DFT results

Ta2CrMn3 [#166]; r²SCAN (remark: doubtful); speed of sound (shear waves, polycrystal): 3.228 km s⁻¹; Debye temperature from elastic constants: 441.9 K